With LDA, we obtain for Si_Sn in tetragonal VPd9Sn2 [No. 123] (1 in 4) (remark: doubtful) a net spin moment of the cell of 1.846 μB. Calculations on a neutral Cu-on-Si antisite in Cu2MnSiS4 [I-42m] (32-atom cell) with GGA-PBEsol yield a net spin moment of the cell of 17 μB and a largest spin moment on one atom of 3.974 μB. With r2SCAN+D3(BJ), we obtain for a neutral Au-on-Rh antisite in AuRhO2 [P63/mmc] (32-atom cell) (remark: doubtful: the moment doesn't fit the electron count, so bands are partly filled on this k-mesh) a net spin moment of the cell of 1.75 μB and a largest spin moment on one atom of 0.736 μB. Calculations on V_C[0] in monoclinic CsBC4N4 [No. 15] (40-atom cell) with r²SCAN yield a net spin moment of the cell of 2 μB and a largest spin moment on one atom of 1.185 μB. With Hartree-Fock, we obtain for a neutral Na interstitial in double perovskite Cs2NaSbCl6 [Fm-3m] (30-atom cell) a net spin moment of the cell of 1 μB and a largest spin moment on one atom of 0.421 μB. With PBEsol+U, we obtain for V_Fe[0] in monoclinic LiMgFeO3 [No. 5] (36-atom cell) a net spin moment of the cell of 2 μB and a largest spin moment on one atom of 4.294 μB. With optPBE-vdW, we obtain for As_Te in tetragonal KTlTe2 [No. 140] (1 in 16) a net spin moment of the cell of 1 μB and a largest spin moment on one atom of 0.303 μB. Calculations on Cl_Se in monoclinic FeTeSe [No. 10] (1 in 8) with HSE yield a net spin moment of the cell of 1 μB and a largest spin moment on one atom of 0.813 μB. With r²SCAN, we obtain for Mn_Fe[0] in tetragonal Ti3MnFe2 [No. 123] (24-atom cell) (remark: doubtful: a reported test of magnetic order or of stability may not show what is said of it) a net spin moment of the cell of 3.552 μB. With optB86b-vdW, we obtain for V_Se[0] in a sheet of Sn3S4Se2 (36-atom cell) (remark: doubtful) a net spin moment of the cell of 0.496 μB and a largest spin moment on one atom of 0.031 μB. Calculations on Bi_Sr in tetragonal strontium titanium trioxide (1 in 8) with BEEF-vdW (remark: doubtful) yield a net spin moment of the cell of 0.321 μB and a largest spin moment on one atom of 0.041 μB. Calculations on Ir_Ti in rutile titanium(IV) oxide (1 in 8) with EV93 yield a net spin moment of the cell of 0.987 μB and a largest spin moment on one atom of 0.607 μB. With LDA, we obtain for V_Ge[0] (site 3 of 5) in monoclinic ordered Si0.5Ge2.5N4 [No. 6] (28-atom cell) a net spin moment of the cell of 3.948 μB and a largest spin moment on one atom of 0.568 μB. With r²SCAN, we obtain for Cd_Tl (site 1 of 2) in tetragonal Tl6SI4 [No. 128] (1 in 24) a net spin moment of the cell of 1 μB and a largest spin moment on one atom of 0.245 μB. With r2SCAN+rVV10, we obtain for Nb_Ru in rhombohedral Sr3CoRuO6 [No. 167] (1 in 4) a net spin moment of the cell of 17 μB and a largest spin moment on one atom of 2.595 μB. With r²SCAN, we obtain for Ti_Lu in hexagonal LuCuO2 [No. 194] (1 in 8) a net spin moment of the cell of 1 μB. With N12, we obtain for V_Sc[0] in monoclinic Y4Sc2O9 [No. 12] (30-atom cell) a net spin moment of the cell of 1 μB and a largest spin moment on one atom of 0.451 μB. With WC, we obtain for V_Ba[0] (site 1 of 2) in tetragonal ordered Ba0.75Ca0.25F2 [No. 139] (24-atom cell) a net spin moment of the cell of 2 μB and a largest spin moment on one atom of 0.155 μB. Calculations on Au_Cu (site 1 of 2) in triclinic Cu3Nb2O8 [No. 2] (1 in 6) with r2SCAN+rVV10 (remark: not the ground state) yield a net spin moment of the cell of 4 μB and a largest spin moment on one atom of 0.665 μB. Calculations on Si_Al (site 2 of 4) in tetragonal ordered Ga0.125Al0.875P [No. 111] (1 in 14) with GGA-PBEsol (remark: doubtful) yield a net spin moment of the cell of 0.136 μB and a largest spin moment on one atom of 0.011 μB. With vdW-DF-C09, we obtain for P_O (site 4 of 4) in triclinic K6CuSi2O8 [No. 2] (1 in 16) (remark: doubtful: the moment doesn't fit the electron count, so bands are partly filled on this k-mesh) a net spin moment of the cell of 0.881 μB and a largest spin moment on one atom of 0.639 μB. Calculations on Sr_Sc in tetragonal Ba2Sc2O5 [No. 123] (1 in 8) with optB88-vdW+U yield a net spin moment of the cell of 0.998 μB and a largest spin moment on one atom of 0.150 μB. Calculations on Zn_Al (site 2 of 2) in monoclinic ScAl2B3N6 [No. 8] (1 in 6) with r2SCAN+rVV10 yield a net spin moment of the cell of 1 μB and a largest spin moment on one atom of 0.167 μB. Calculations on Pt_Li (site 1 of 3) in rhombohedral Li7TaO6 [No. 146] (1 in 28) with AM05 yield a net spin moment of the cell of 0.999 μB and a largest spin moment on one atom of 0.601 μB.